First-principles data

Crystal & Symmetry & System & Theory & Remark & Result \\
\hline
4H-SiC & P63mc & B on C's site next to Be on Si's site, 4H polytype, charge -2, spin 1/2, on the hexagonal site of Si and the quasi-cubic site of C, about Cs symmetry, nucleus: C with 3 Si at 1.84 Å and 1 Be at 1.85 Å, 3.13 Å from the atom with the most spin & HSE06 & - & principal ¹³C hyperfine value (smallest in size) 9.07 MHz; principal ¹³C hyperfine value (middle in size) 9.73 MHz; principal ¹³C hyperfine value (largest in size) 18.0 MHz; core-polarization part of the isotropic ¹³C hyperfine coupling -2.37 MHz \\
p(2×2) buckled-dimer reconstruction of clean Ge(100) & - & band of the rock of CH3 bonded to N (the highest in wavenumber of 4 such; one mode per cell) at the reacting site after the step SiMe3(NMe2) → SiMe3* + NMe2*, 1.3 nm² cell & rev-vdW-DF2 & not checked against measurements; the product may have lower forms & infrared intensity (per cell, field normal to the surface) 0.3 km/mol \\
amorphous Ga-Zn oxide (Ga:Zn = 1:1) & - & Zn atom (neighbours O at 1.87, 1.96 and 1.96 Å; nearest metal Zn at 2.91 Å; 2.21 Å from the defect) at an O vacancy holding one H (charge 0; as H on metal; the missing O was bonded to 2 Ga and 2 Zn; nearest metals Ga at 1.7 Å, Ga at 1.9 Å, Zn at 2.2 Å, Zn at 2.4 Å and Zn at 3.5 Å) & LAK on r²SCAN geometries & not checked against measurements; a learned potential made the glass; the isotropic part lacks core polarization; this form is never the stable one in HSE06 & isotropic ⁶⁷Zn hyperfine coupling 49.1 MHz; principal ⁶⁷Zn hyperfine value (smallest in size) 39.9 MHz; principal ⁶⁷Zn hyperfine value (middle in size) 46.1 MHz; principal ⁶⁷Zn hyperfine value (largest in size) 61.4 MHz \\
β-Si3N4 & P63/m, no. 176 & carbon at the silicon position neighboring a nitrogen-site vacancy, on the N site with 3 Si neighbours at a mean 1.73 Å, net spin 1 μB at charge +2 and 0 μB at charge +1 & HSE06 + one-dimensional multiphonon theory & one charge is never the lowest (negative U); such values missed their lab check badly, and real capture can be far faster & direct multiphonon capture cross-section at 300 K (hole capture at charge +1) 5.7e-23 cm²; direct multiphonon capture cross-section at 450 K (hole capture at charge +1) 1.3e-21 cm²; direct multiphonon capture coefficient at 300 K (hole capture at charge +1) 6.6e-16 cm³/s; activation energy of the capture cross-section near 300 K (hole capture at charge +1) 0.22 eV \\